First-principles data

vdW-DF-cx predicts that titanium(III) nitride has a density of states within about 0.4 eV of the Fermi energy of 0.415 states/eV per atom. PET-MAD-S 1.6 (machine-learned potential) predicts that BaAgBi (space group P63/mmc) has a GH of 24.61 GPa, a Young's modulus E in the Hill approximation of 60.51 GPa, an elastic modulus C11 of 83.59 GPa, an elastic modulus C12 of 27.59 GPa, an elastic modulus C13 of 18.05 GPa and an elastic modulus C33 of 52.28 GPa.